decomposition of surface-bound O3 to surface-bound O2 and O on Ir(111) with 7.8 coadsorbed CO per nm², 1.03 nm² of surface per periodic cell by optB88-vdW//rev-vdW-DF2 (remark: the same calculation in rev-vdW-DF2 missed its lab check on clean surfaces' barriers; the layer rearranges into a higher form than its reference, and a lower one may exist; an adsorbed state may be short-lived; it may split as it lands; no saddle, as the path falls straight to the products; the top lies below the separated reactants or products) => energy of the highest point on the proposed path relative to the adsorbed reactant -0.07 eV
elementary step Zn(C2H5)2* → Zn(C2H5)* + C2H5* on Mo(110) at an F precoverage of 10.7 nm⁻², 1.12 nm² of surface per periodic cell by r2SCAN+rVV10//rev-vdW-DF2 (remark: the same calculation in rev-vdW-DF2 missed its lab check on clean surfaces' barriers; the layer rearranges into a higher form than its reference, and a lower one may exist; an adsorbed state may be short-lived; the layer has a lower arrangement that the search missed; no saddle, as the path falls straight to the products) => energy of the highest point on the proposed path relative to the adsorbed reactant 0.14 eV